Simulation summary

Formula, Space group, System, Method, Remark, ΔE_f [eV]
YAu₂Al₂, I4/mmm, "neutral yttrium-site vacancy (V_Y), supercell size: 25 atoms, reference: pure elements", DFT-r2SCAN, -, 3.92
ZrTa₃V₈, P3m1, "neutral vanadium-site vacancy (v_V) (site 1 of 4), supercell size: 36 atoms, reference: pure elements", DFT-HSE06, doubtful: it includes the strain energy of another functional's geometry, 2.78